DFT results

Formula, Space group, Theory, Volume [Å³ per atom]
C20H36I2N4NiO2, P-1, r²SCAN+rVV10, 9.3